Simulation summary

With r2SCAN, we obtain for K2NaAgF6 (Fm-3m) a largest atomic moment of 0.97 μB, a magnetisation of 0.00 T and a lead of parallel spins over the best other order of -7 meV per magnetic atom. With r2SCAN, we obtain for KYMn2O6 (P4/mmm) a magnetic moment of 0.00 μB/atom. With r2SCAN, we obtain for HgCo2O4 (Fd-3m) a bulk modulus of 205 GPa. Calculations on Si7P3H13 (R3m) with r2SCAN yield a volume of 17.8 Å³/atom. Calculations on SmSI (R-3m) with rev-vdW-DF2 (remark: 4f moments left out) yield a magnetic moment of 0.00 μB/atom. With r2SCAN+U fit to orders, Monte Carlo, we obtain for lead ferrotantalate (Amm2) (transition: Néel) a Néel temperature by the fit to orders of 448 K. In experiments on PbFe0.5Ta0.5O3 (alloy), the Néel temperature is 180 K (strongly sample dependent, magnetic susceptibility). Calculations on Cs2PtAs2 (Cmcm) with r2SCAN with spin-orbit coupling yield a spin splitting at the valence edge in r2SCAN of 0.000 meV, a Rashba coefficient of the valence edge in r2SCAN of 0.00 eV Å, a spin splitting at the conduction edge in r2SCAN of 0.000 meV, a Rashba coefficient of the conduction edge in r2SCAN of 0.00 eV Å and a valley splitting of the valence edge in r2SCAN of 0.000 meV. Calculations on ordered Sr0.8Ca0.2O (I4/m) with HSEsol yield a calculated band gap of 4.77 eV. Calculations on KNbS3 (Cmc2_1) with HSE06 yield a formation energy of -1.19 eV/atom. Calculations on Cu4FeS5 (I-4) with PBE yield a magnetic moment of 0.20 μB/atom. With HSEsol, we obtain for Zn2GeSe4 (I-4) a calculated band gap of 2.02 eV. Calculations on NaClF2 (R-3m) with HSE06 yield a calculated least direct gap of 4.29 eV.